DFT results

1. SrSiTeO6 [P312]: r2SCAN+rVV10 ΔE_f -2.37 eV/atom